Crystal  Space group  Case  Method  Remark  Result
bare Mo(110)  -  reaction MoOCl4 → MoCl4* + O* at a full inhibitor layer of acetylacetone (enol) (bound by Hacac → C5H7O2* + ½ H2; 3.3 per nm²), 1.54 nm² cell  r2SCAN+rVV10  not checked against measurements; other bonds change too; the inhibitors move aside, over an unknown barrier  E(adsorbed products) − E(separated reactants) -1.61 eV
amorphous Ga2O3  -  O atom (bonded to 3 Ga; 2.42 Å from the defect) (the lower in coupling of 2 such) at an O vacancy holding one H (charge -1; as H on metal; the missing O was bonded to 3 Ga; nearest metals Ga at 1.3 Å, Ga at 1.8 Å, Ga at 2.5 Å, Ga at 3.0 Å and Ga at 3.1 Å)  LAK on r2SCAN geometries  such values missed their lab check; a learned potential made the glass; metals trap two of the electrons, and in HSE06 such forms are almost never as stable as charge +1  ¹⁷O quadrupolar coupling constant C_Q 3.70 MHz
self-trapped holes (a peroxide at charge +2) in amorphous In-Zn oxide (In:Zn = 5:1)  -  on atoms within a few Å of an O site at the top of the valence band, originally bonded to Zn at 1.97 Å, Zn at 1.98 Å, In at 2.18 Å, Zn at 2.19 Å, In at 2.61 Å, Fermi level at the conduction band minimum, against the perfect film  hybrid DFT (HSE06)  a learned potential made the glass; not checked against measurements, and a related check on crystals missed; one site in one model  formation energy of the defect in the +2 charge state 1.84 eV
non-crystalline SiO₂  -  reaction Si-O + NH3 → Si-NH2 + H-O of one molecule with one Si-O bond, a single typical 1.63 Å bond between the attacked Si (bound to 4 O) and the leaving O (bound to 2 Si, bond angle 126°)  rev-vdW-DF2 on r2SCAN+rVV10 geometries  barely checked against measurements; a learned potential made the glass; probably about 0.2 eV too low, to judge by coupled cluster on molecules  ETS (vs. free gas + empty glass) 1.55 eV
a single W adatom on Au(111)  -  -  r2SCAN+rVV10  the adatom is metastable, as it's lower once it enters or rearranges the surface  nearest-neighbor Au distance at the lowest-energy site 2.61 Å; adsorption height at the most stable site, measured from the clean surface's topmost atom 1.86 Å; Bader charge at the lowest-energy site 0.70 e; abs(ms) of the adatom from Hirshfeld partitioning, lowest-energy adsorption site 3.53 μB
amorphous In-Zn oxide (In:Zn = 1:3)  -  Zn atom (bonded to 4 O; to 5 O without the defect; 2.19 Å from the defect) at interstitial H (charge -1; as a hydroxyl; nearest metals Zn at 2.2 Å, Zn at 2.4 Å, Zn at 2.4 Å, In at 2.6 Å and Zn at 2.7 Å)  DFT (r2SCAN)  such values missed their lab check; a learned potential made the glass; it may ionize in a larger cell; metals trap two of the electrons, and in HSE06 such forms are almost never as stable as charge +1; includes a lasting rearrangement of the glass  C_Q (e²qQ/h) of ⁶⁷Zn 14.3 MHz; η (EFG) 0.82
amorphous mixed oxide of indium, gallium and zinc in the atomic proportions 1:4:1  -  O atom (bonded to 2 Ga and 2 Zn; 3.86 Å from the defect) at interstitial H (charge -1; as H on metal; nearest metals In at 1.9 Å, In at 2.0 Å, Zn at 2.8 Å, In at 2.9 Å and Ga at 3.2 Å)  HSE06 on r2SCAN geometries  such values missed their lab check; a learned potential made the glass; usually not the lowest form at this charge  ¹⁷O quadrupolar coupling constant C_Q 2.67 MHz
NaTl  P63/mmc  r2SCAN structure  LAK  -  G/A (ballistic) across (0001) 0.0512 ×10¹⁵ S/m²; G/A (ballistic) across (101̄0) 0.157 ×10¹⁵ S/m²; G/A (ballistic) across (112̄0) 0.162 ×10¹⁵ S/m²; G/A (ballistic) across (101̄1) 0.146 ×10¹⁵ S/m²
second transition state in the aqueous cleavage of the Si-O bond of Si(OH)3-OB(OH)2 (a cluster model of borosilicate glass) by HF with H3O⁺  -  3 further explicit waters, etchant at 1 mol/L, its parts already together, associative path; at this point: Si-O breaks and 2 H transfers  ωB97M-V/SMD//B3LYP-D4  -  Wiberg bond order between the central Si and the leaving O 0.41; intrinsic atomic orbital (IAO) charge on the Si center 1.95 e; IAO charge on the leaving O -0.77 e
aqueous HCl  -  singlet  B3LYP-D4/C-PCM with 12 explicit outer waters  a species often fell apart among outer waters  hydrogen-bond number NHB (donor: solute, acceptor: outer waters) 1; number of H-bonds accepted by the solute from the outer waters 0.00
Si(100)-(2×1):H with one H on each dimer atom  -  etch step (*Ge)2(*SiH)SiH + H(g) → (*Ge)2SiH2 + *SiH• (H• breaking the Si-Si dimer bond; Ge in place of two of the site's Si neighbours), simulation cell with a 1.18 nm² cross-section parallel to the surface  RPBE//r2SCAN+rVV10  not checked against measurements  reaction energy referenced to the separated reactants -1.10 eV
4H-SiC(0001̄) that is otherwise covered with H  -  reaction H(g) + Cl* → HCl(g) (abstraction by a radical) at a surface C atom, H bonded to a neighbouring C, A = 0.98 nm² per cell  HSE06-D3(BJ)//r2SCAN+rVV10  not checked against measurements  adsorption energy before reaction (negative if bound) 0.00 eV; ΔE_rxn from the separated reactants to the separated products -0.77 eV; E_rxn with the gaseous product still adsorbed, relative to the separated reactants -0.99 eV; energy of desorption of the gaseous product 0.21 eV
scandium adatom on free-standing monolayer hexagonal BN  -  -  r2SCAN+rVV10  such values missed their lab check  E(+/2+) - E_VBM -1.34 eV; ε(+2/+1) − E_vac -7.38 eV; E(0/+) - E_VBM 2.02 eV; ε(+1/0) − E_vac -4.02 eV
gaseous Si(NsBu2)  -  name: (di-sec-butylamido)silicon  ωB97X-D3(BJ)  -  interatomic distance d(Si-N) 1.708 Å
Rh  Fm-3m  Br migration by the interstitial mechanism, under 1 bar each of HBr and H2, as if the solution stayed dilute and no compound formed  PBEsol + harmonic transition-state theory on rescaled r2SCAN geometries and vibrations  not checked against measurements; the small cell strains the interstitial, raising its energy; the small cell strains the saddle, raising its energy  common logarithm of the permeability coefficient in atoms per metre per second at 100 °C -105.8; common logarithm of the permeability coefficient in atoms per metre per second at 400 °C -50.9; common logarithm of the permeability coefficient in atoms per metre per second at 800 °C -25.4
InGaZnO4  P2/m  Si on Ga's site next to interstitial O, Ga and Zn ordered in rows, charge -1, C1 symmetry, local vibrational mode: the 2nd highest of 4  DFT (r2SCAN)  its lab check passed, but had no case like this  harmonic vibrational frequency shift on substituting ³⁰Si for the defect's ²⁸Si -9.1 cm^-1